Simulation summary

With r²SCAN, we obtain for a (021)-oriented surface of orthorhombic YHf2WRe5 in Cmcm, no. 63 a γ_surf of 2.9 J m-2.
With r²SCAN, we obtain for a (0001)-oriented surface of rhombohedral InHfS2 in R3m, no. 160 a γ_surf of 0.1 J m-2.
Calculations on the (111) surface of Sc6Ta5Re3N16 in Amm2 with GGA-PBEsol yield a γ_surf of 2.6 J m-2.
With r²SCAN, we obtain for a (111)-oriented surface of monoclinic Cu2CdSiTeS3 in Cm, no. 8 a γ_surf of 0.4 J m-2.